Calculated properties

CaCdZnO₃ (calcium cadmium zinc oxide) (P2₁/m); r²SCAN; lowest optical-branch frequency at the BZ center (negative for an imaginary mode) 78.60 cm^-1; average lattice thermal conductivity at 300 K 2.525 W/m-K; isotopically pure lattice thermal conductivity κ_pure at 300 K, averaged over x, y and z 2.534 W/m-K
Zr₂CrAu intermetallic (Fm3̄m); HSE12s (remark: doubtful: a missing or small moment may come from starting with too little spin, or none); lowest optical-branch frequency at the BZ center (negative for an imaginary mode) 138.3 cm^-1
AlHf₄N₄ (aluminum hafnium nitride) (I4/m), under 8 GPa pressure; PBEsol; lowest optical-branch frequency at the BZ center (negative for an imaginary mode) 137.8 cm^-1
Mg₄GeSe₅ (I4/m); r²SCAN; lowest optical-branch frequency at the BZ center (negative for an imaginary mode) -51.62 cm^-1
TePI (P3m1); LDA; lowest optical-branch frequency at the BZ center (negative for an imaginary mode) 91.15 cm^-1
TaWMo2 (C2/m); EAM (force field); lowest optical-branch frequency at the BZ center (negative for an imaginary mode) 108.3 cm^-1
ordered AlAs₀.₅Sb₀.₅ (P3m1); PBEsol; lowest optical-branch frequency at the BZ center (negative for an imaginary mode) 52.98 cm^-1
PbMoF6 (R-3); PET-OMat-S (machine-learned potential); lowest optical-branch frequency at the BZ center (negative for an imaginary mode) -83.07 cm^-1
Ta₃HfCN₃ (Pm3̄m); LDA; lowest optical-branch frequency at the BZ center (negative for an imaginary mode) 110.7 cm^-1
ordered Hg₀.₂Cd₀.₈S₀.₂Te₀.₈ (R3m), biaxially strained by -0.8% in the (0001) plane; r²SCAN; lowest optical-branch frequency at the BZ center (negative for an imaginary mode) 17.28 cm^-1
B₂CSe (I4̄2d), under 5 GPa pressure; r²SCAN; lowest optical-branch frequency at the BZ center (negative for an imaginary mode) 253.2 cm^-1
Nb3Si5As (C2), on the lattice of Nb3Ge5As; PBEsol; lowest optical-branch frequency at the BZ center (negative for an imaginary mode) 131.6 cm^-1